Calculated properties

amorphous Al2O3 with 7.2 OH per 100 Å² of surface, BCl3 adsorbed, A = 1.11 nm² per cell
functional: r2SCAN+rVV10
remark: includes a surface proton's move; one patch of a glass that a learned potential made; the slab has a lower form
shortest distance from the molecule's B to the surface's O: 1.49 Å
shortest distance from the molecule's Cl to the surface's H: 2.42 Å
elongation of the molecule's most stretched B-Cl bond on adsorption: 8 %
net Bader charge of the adsorbed molecule: -0.03 e

gas-phase reaction CH3C(CH2)NH2 → CH2CCH2 + NH3
functional: r2SCAN+rVV10//PBE0-D3(BJ)
remark: not checked against measurements
reaction enthalpy at 298 K: 136.7 kJ/mol